DFT results

fluorine atom adsorbed on the Si termination of TaSi2(10-12), least strongly bound atom of the F adlayer (4.9 nm⁻², 5 per cell), lowest-energy site, other adatoms remaining on the surface | rev-vdW-DF2 | imaginary vibrational frequency of F in the fixed host (lowest of three modes): 16 cm⁻¹ | vibrational frequency of F in the fixed host (middle of three modes): 119 cm⁻¹ | vibrational frequency of F in the fixed host (highest of three modes): 605 cm⁻¹